Simulation summary

When a C atom (in a molecule with no bond to the surface; bonded to 3 H and N; one of 2 alike) of intact adsorbed 1,3-dimethylimidazol-2-ylidene on hydroxylated α-Al2O3 (0001) facet with bridge-bonded OH at a surface concentration of 15.3/nm² (surface concentration Γ = 0.73 nm⁻²) is calculated with HSE06 ΔSCF on r2SCAN+rVV10 geometries (remark: not checked against measurements), the core-level C 1s binding-energy shift (relative to C bonded to 3 H and N in gaseous IMe) is -0.79 eV.